First-principles data

Crystal  Case  Method  Remark  Result
aqueous cleavage of the Sb-O bond of Sb(OH)2-OSb(OH)2 (a cluster model of the native oxide of a III-V compound of Sb) by acid hydrolysis with H3O⁺  3 further explicit waters, etchant at 1 mol/L, an alternative to the lowest path found, associative path  ωB97M-V/SMD//B3LYP-D4  this method missed its lab check; rough, as a constrained structure stands in for a saddle; probably too high, as the hydronium must stay beside the bond  Gibbs free energy barrier at 25 °C (largest rise from the reactants or any preceding minimum) 26.5 kJ/mol
the aqueous cleavage of the Si-Si bond of SiF-Si under the dimer of a nine-atom cage cut from Si(100) and capped with H (a cluster model of silicon) by F⁻  3 further explicit waters, etchant at 1 mol/L, an alternative to the lowest path found, associative path  PBE0-D3(BJ)/SMD//B3LYP-D4  this method missed its lab check; rough, as a constrained structure stands in for a saddle  Gibbs free energy barrier at 25 °C (largest rise from the reactants or any preceding minimum) 78.9 kJ/mol
the aqueous cleavage of the Ti-N bond of Ti(OH)3-NHTi(OH)3 (a cluster model of the oxidised surface of a nitride of Ti) by F⁻  3 further explicit waters, etchant at 1 mol/L, a path on which the metal first binds the new group  ωB97M-V/C-PCM//B3LYP-D4  this method missed its lab check; the metal has fewer neighbors than in many solids, so may react far more easily than its film; the metal may hold too few waters; ωB97M-V's barriers on metals are below measured ones; forms with a further bridge, which can be much lower, were left out  Gibbs free energy barrier at 25 °C (largest rise from the reactants or any preceding minimum) 6.5 kJ/mol; common logarithm of the transition-state theory (TST) rate per bond per second in 1 molar etchant at 25 °C 11.6
reaction of Si(NHSiH3)2F-NHSiH3 (SiN cluster model) with liquid water to break the Si-N bond  3 further explicit waters, in pure water, associative path  ωB97M-V/SMD//B3LYP-D4  this method missed its lab check; ωB97M-V's Si-N barriers are far below those from measured etch rates  Gibbs free energy barrier at 25 °C (largest rise from the reactants or any preceding minimum) 68.5 kJ/mol; log10 of the per-bond transition state theory rate in s⁻¹ at 25 °C in pure H2O 0.8
the aqueous cleavage of the Si-O bond of SiF3-OSiH3 (a cluster model of SiO2) by H2SO4  3 further explicit waters, etchant at 1 mol/L, its parts already together, an alternative to the lowest path found, associative path  PBE0-D3(BJ)/SMD//B3LYP-D4  this method missed its lab check  Gibbs free energy barrier at 25 °C (largest rise from the reactants or any preceding minimum) 76.4 kJ/mol
aqueous SiF3-OSiF3 + HF reaction (Si–O cleavage, SiO2 cluster model)  3 further explicit waters, etchant at 1 mol/L, an alternative to the lowest path found, associative path  ωB97M-V/C-PCM//B3LYP-D4  this method missed its lab check; rough, as a constrained structure stands in for a saddle  Gibbs free energy barrier at 25 °C (largest rise from the reactants or any preceding minimum) 30.4 kJ/mol
aqueous cleavage of the B-O bond of B(OH)2-OSi(OH)3 (a cluster model of borosilicate glass) by HF with HCl  3 further explicit waters, etchant at 1 mol/L, its parts already together, associative path  ωB97M-V/SMD//B3LYP-D4  this method missed its lab check  Gibbs free energy barrier at 25 °C (largest rise from the reactants or any preceding minimum) 35.6 kJ/mol; log10 of the Eyring rate constant per bond (s⁻¹) at 25 °C and 1 M preassociated etchant 6.6
hydrolytic cleavage of the silicon–germanium bond of the SiGe model compound SiH(GeH3)(OH)-GeH3 by H2O in an aqueous medium  3 further explicit waters, in pure water, direct path with no adduct  DLPNO-CCSD(T)/CBS//B3LYP-D4 plus ωB97M-V/SMD solvation  this method missed its lab check; ωB97M-V's barriers for Ge and SiGe are far above those from measured etch rates  Gibbs free energy barrier at 25 °C (largest rise from the reactants or any preceding minimum) 94.6 kJ/mol; log10 of the per-bond transition state theory rate in s⁻¹ at 25 °C in pure H2O -3.8
oxidation of the silicon–hydrogen bond of SiHF2-H with H2O2 in aqueous medium  3 further explicit waters, etchant at 1 mol/L, multistep oxidation  ωB97M-V/C-PCM//B3LYP-D4  this method missed its lab check  Gibbs free energy barrier at 25 °C (largest rise from the reactants or any preceding minimum) 88.1 kJ/mol; common logarithm of the transition-state theory (TST) rate per bond per second in 1 molar etchant at 25 °C -2.6
Sn-O bond-breaking step in wet etching of a tin-oxo resist by aqueous HCl (cluster model Sn(OH)3-OSn(OH)2CH3)  3 further explicit waters, etchant at 1 mol/L, its parts already together, a path on which the metal first binds the new group  ωB97M-V/SMD//B3LYP-D4  this method missed its lab check; the metal has fewer neighbors than in many solids, so may react far more easily than its film; the metal may hold too few waters; ωB97M-V's barriers on metals are below measured ones; forms with a further bridge, which can be much lower, were left out  Gibbs free energy barrier at 25 °C (largest rise from the reactants or any preceding minimum) 31.9 kJ/mol; log10 of the Eyring rate constant per bond (s⁻¹) at 25 °C and 1 M preassociated etchant 7.2
aqueous oxidation of the Si-Si bond of SiH2-SiH2 in the ring SiH2(SiH2)4 (a cluster model of amorphous silicon) by HO2⁻  3 further explicit waters, etchant at 1 mol/L, an alternative to the lowest path found, multistep oxidation  PBE0-D3(BJ)/SMD//B3LYP-D4  this method missed its lab check  Gibbs free energy barrier at 25 °C (largest rise from the reactants or any preceding minimum) 44.8 kJ/mol
acid hydrolysis of the Si–N bond in the SiCN cluster model Si(NH2)3-NHSi(CH3)3 by aqueous H3O⁺  3 further explicit waters, etchant at 1 mol/L, associative path  PBE0-D3(BJ)/SMD//B3LYP-D4  this method missed its lab check; probably overstates the barrier, as another protonated group would leave first; ωB97M-V's Si-N barriers are far below those from measured etch rates  Gibbs free energy barrier at 25 °C (largest rise from the reactants or any preceding minimum) 49.0 kJ/mol; common logarithm of the transition-state theory (TST) rate per bond per second in 1 molar etchant at 25 °C 4.2
cleavage of the Al–O bond by aqueous H2PO4⁻ in the Al(OH)2(H2O)-OAl(OH)2(H2O) cluster model of Al2O3  3 further explicit waters, etchant at 1 mol/L, a path on which the metal first binds the new group  r²SCAN-D4/SMD//B3LYP-D4  this method missed its lab check; the metal has fewer neighbors than in many solids, so may react far more easily than its film; the metal may hold too few waters; ωB97M-V's barriers on metals are below measured ones; forms with a further bridge, which can be much lower, were left out  Gibbs free energy barrier at 25 °C (largest rise from the reactants or any preceding minimum) 38.5 kJ/mol; common logarithm of the transition-state theory (TST) rate per bond per second in 1 molar etchant at 25 °C 6.0
aqueous Si(OH)3-CH2SiH3 + H2O reaction (Si–C cleavage, cluster model of SiC or SiCO)  1 further explicit water, in pure water, direct path with no adduct  PBE0-D3(BJ)/SMD//B3LYP-D4  this method missed its lab check  Gibbs free energy barrier at 25 °C (largest rise from the reactants or any preceding minimum) 187.8 kJ/mol; log10 of the per-bond transition state theory rate in s⁻¹ at 25 °C in pure H2O -20.1
aqueous cleavage of the Si-C bond of Si(OH)3-C2H5 (a cluster model of a low-k film, as made or after a plasma) by water  3 further explicit waters, in pure water, an alternative to the lowest path found, direct path with no adduct  ωB97M-V/C-PCM//B3LYP-D4  this method missed its lab check  Gibbs free energy barrier at 25 °C (largest rise from the reactants or any preceding minimum) 211.7 kJ/mol
cleavage of the Si–Sn bond by aqueous HF2⁻ in the SiF3-SnH3 cluster model of SiGeSn  3 further explicit waters, etchant at 1 mol/L, associative path  r²SCAN-D4/SMD//B3LYP-D4  this method missed its lab check; rough, as its top isn't a saddle  Gibbs free energy barrier at 25 °C (largest rise from the reactants or any preceding minimum) 23.2 kJ/mol; common logarithm of the transition-state theory (TST) rate per bond per second in 1 molar etchant at 25 °C 8.7
the aqueous cleavage of the Si-N bond of SiH(OH)2-NHSiH3 (a cluster model of silicon nitride) by HF with H3O⁺  3 further explicit waters, etchant at 1 mol/L, its parts already together, associative path  PBE0-D3(BJ)/SMD//B3LYP-D4  this method missed its lab check; ωB97M-V's Si-N barriers are far below those from measured etch rates  Gibbs free energy barrier at 25 °C (largest rise from the reactants or any preceding minimum) 28.5 kJ/mol; log10 of the Eyring rate constant per bond (s⁻¹) at 25 °C and 1 M preassociated etchant 7.8
aqueous cleavage of the In-O bond of In(OH)2(H2O)-OZn(OH)(H2O)2 (a cluster model of an oxide of In, Ga, Zn or Sn, such as IGZO or ITO) by acid hydrolysis with H3O⁺  3 further explicit waters, etchant at 1 mol/L, hydrolysis  LC-ωPBE-D3(BJ)/SMD//B3LYP-D4  this method missed its lab check; the metal has fewer neighbors than in many solids, so may react far more easily than its film; the metal may hold too few waters; ωB97M-V's barriers on metals are below measured ones; forms with a further bridge, which can be much lower, were left out  Gibbs free energy barrier at 25 °C (largest rise from the reactants or any preceding minimum) 49.1 kJ/mol; common logarithm of the transition-state theory (TST) rate per bond per second in 1 molar etchant at 25 °C 4.2
Si–N bond-breaking reaction of SiF3-N(SiH3)2 (a cluster representing silicon nitride) with HF and acetic acid in water  3 further explicit waters, etchant at 1 mol/L, its parts already together, an alternative to the lowest path found, associative path  ωB97M-V/SMD//B3LYP-D4  this method missed its lab check; ωB97M-V's Si-N barriers are far below those from measured etch rates  Gibbs free energy barrier at 25 °C (largest rise from the reactants or any preceding minimum) 36.1 kJ/mol
the aqueous cleavage of the Si-N bond of Si(OH)3-N(SiH3)2 (a cluster model of silicon nitride) by water (helped by NH3)  3 further explicit waters, etchant at 1 mol/L, associative path  ωB97M-V/C-PCM//B3LYP-D4  this method missed its lab check; ωB97M-V's Si-N barriers are far below those from measured etch rates  Gibbs free energy barrier at 25 °C (largest rise from the reactants or any preceding minimum) 80.0 kJ/mol; common logarithm of the transition-state theory (TST) rate per bond per second in 1 molar etchant at 25 °C -1.2
the aqueous cleavage of the Si-N bond of Si(NH2)3-NHBH2 (a cluster model of SiBN) by HF2⁻  3 further explicit waters, etchant at 1 mol/L, an alternative to the lowest path found, associative path  ωB97M-V/SMD//B3LYP-D4  this method missed its lab check; ωB97M-V's Si-N barriers are far below those from measured etch rates  Gibbs free energy barrier at 25 °C (largest rise from the reactants or any preceding minimum) 102.8 kJ/mol
acidic hydrolysis of the Si-Si bond of Si(SiH3)(OH)2-SiH3 (Si cluster model) by H3O⁺(aq)  3 further explicit waters, etchant at 1 mol/L, direct path with no adduct  DLPNO-CCSD(T)/CBS//B3LYP-D4 plus ωB97M-V/SMD solvation  this method missed its lab check; probably too high, as the hydronium must stay beside the bond  Gibbs free energy barrier at 25 °C (largest rise from the reactants or any preceding minimum) 150.5 kJ/mol; common logarithm of the transition-state theory (TST) rate per bond per second in 1 molar etchant at 25 °C -13.6
Y–O cleavage reaction Y(OH)2(H2O)–OSi(OH)3 + H2O2 in water (yttrium silicate cluster model, O–O bond unbroken)  3 further explicit waters, etchant at 1 mol/L, a path on which the metal first binds the new group  ωB97M-V/C-PCM//B3LYP-D4  this method missed its lab check; the metal has fewer neighbors than in many solids, so may react far more easily than its film; the metal may hold too few waters; ωB97M-V's barriers on metals are below measured ones; forms with a further bridge, which can be much lower, were left out  activation free energy at 25 °C (largest rise from the reactants or any earlier minimum, on or off the pathway) 54.7 kJ/mol; common logarithm of the transition-state theory (TST) rate per bond per second in 1 molar etchant at 25 °C 3.2
the aqueous cleavage of the Ga-O bond of Ga(OH)2(H2O)-OSn(OH)3 (a cluster model of an oxide of In, Ga, Zn or Sn, such as IGZO or ITO) by HF  3 further explicit waters, etchant at 1 mol/L, a path on which the metal first binds the new group  LC-ωPBE-D3(BJ)/SMD//B3LYP-D4  this method missed its lab check; the metal has fewer neighbors than in many solids, so may react far more easily than its film; the metal may hold too few waters; ωB97M-V's barriers on metals are below measured ones; forms with a further bridge, which can be much lower, were left out  Gibbs free energy barrier at 25 °C (largest rise from the reactants or any preceding minimum) 49.3 kJ/mol; common logarithm of the transition-state theory (TST) rate per bond per second in 1 molar etchant at 25 °C 4.2
aqueous oxidation of the Si-Si bond of Si(OSiH3)3-SiH3 (a cluster model of silicon under its native oxide) by H2O2  3 further explicit waters, etchant at 1 mol/L, an alternative to the lowest path found, multistep oxidation  r²SCAN-D4/SMD//B3LYP-D4  this method missed its lab check  Gibbs free energy barrier at 25 °C (largest rise from the reactants or any preceding minimum) 67.5 kJ/mol
aqueous Si–Si hydrolysis of the silicon model cluster Si(OH)F2–SiH3  3 further explicit waters, in pure water, an alternative to the lowest path found, associative path  PBE0-D3(BJ)/SMD//B3LYP-D4  this method missed its lab check  Gibbs free energy barrier at 25 °C (largest rise from the reactants or any preceding minimum) 92.1 kJ/mol
the aqueous oxidation of the Si-H bond of Si(SiH3)(OH)2-H (a cluster model of silicon) by H2O2  3 further explicit waters, etchant at 1 mol/L, an alternative to the lowest path found, multistep oxidation  r²SCAN-D4/SMD//B3LYP-D4  this method missed its lab check  Gibbs free energy barrier at 25 °C (largest rise from the reactants or any preceding minimum) 59.8 kJ/mol
silicon oxidation by aqueous H2O2 in the cluster approximation (Si-Si bond of Si(OH)3-SiH3)  6 further explicit waters, etchant at 1 mol/L, multistep oxidation  ωB97M-V/SMD//B3LYP-D4  this method missed its lab check  Gibbs free energy barrier at 25 °C (largest rise from the reactants or any preceding minimum) 94.5 kJ/mol; common logarithm of the transition-state theory (TST) rate per bond per second in 1 molar etchant at 25 °C -3.8; log10 k_Eyring (second order, per bond, k in L mol⁻¹ s⁻¹, dilute limit, 25 °C) -3.8
the aqueous cleavage of the B-O bond of B(OH)2-OSi(OH)3 (a cluster model of borosilicate glass) by acid hydrolysis with H3O⁺  1 further explicit water, etchant at 1 mol/L, associative path  r²SCAN-D4/SMD//B3LYP-D4  this method missed its lab check; with so few waters the separated reactants lie too high, so the etchant seems too reactive  Gibbs free energy barrier at 25 °C (largest rise from the reactants or any preceding minimum) 72.3 kJ/mol; common logarithm of the transition-state theory (TST) rate per bond per second in 1 molar etchant at 25 °C 0.1
HF attack on the [B(OH)3-OH]⁻ ion in water with cleavage of its B-O bond  3 further explicit waters, etchant at 1 mol/L, dissociative path  r²SCAN-D4/SMD//B3LYP-D4  this method missed its lab check  Gibbs free energy barrier at 25 °C (largest rise from the reactants or any preceding minimum) 30.9 kJ/mol; common logarithm of the transition-state theory (TST) rate per bond per second in 1 molar etchant at 25 °C 7.4
aqueous reaction ZrF3-NHZr(OH)3 + F⁻ (Zr–N cleavage, cluster model of an oxidized Zr nitride surface)  3 further explicit waters, etchant at 1 mol/L, a path on which the metal first binds the new group  PBE0-D3(BJ)/SMD//B3LYP-D4  this method missed its lab check; the metal has fewer neighbors than in many solids, so may react far more easily than its film; the metal may hold too few waters; ωB97M-V's barriers on metals are below measured ones; forms with a further bridge, which can be much lower, were left out  Gibbs free energy barrier at 25 °C (largest rise from the reactants or any preceding minimum) 77.3 kJ/mol; common logarithm of the transition-state theory (TST) rate per bond per second in 1 molar etchant at 25 °C -0.7
the aqueous cleavage of the In-O bond of In(OH)2(H2O)-OIn(OH)2(H2O) (a cluster model of In2O3) by NH2OH (by its O)  3 further explicit waters, etchant at 1 mol/L, an alternative to the lowest path found, a path on which the metal first binds the new group  LC-ωPBE-D3(BJ)/SMD//B3LYP-D4  this method missed its lab check; the metal has fewer neighbors than in many solids, so may react far more easily than its film; the metal may hold too few waters; ωB97M-V's barriers on metals are below measured ones; forms with a further bridge, which can be much lower, were left out  Gibbs free energy barrier at 25 °C (largest rise from the reactants or any preceding minimum) 51.8 kJ/mol